First-principles data

Within MVS, Zr2W2N3 (space group C2/m) is found to have a near-Fermi-level density of states (DOS, window half-width ≈ 0.2 eV) of 0.235 states/eV per atom. Mn<sub>5</sub>Fe<sub>4</sub>Rh (space group P4/mmm) was studied in WC, where its near-Fermi-level density of states (DOS, window half-width ≈ 0.2 eV) equals 1.085 states/eV per atom, its spin polarization near the Fermi level equals 60.02 % and its maximum spin magnetic moment on a single atom equals 2.565 Bohr magnetons.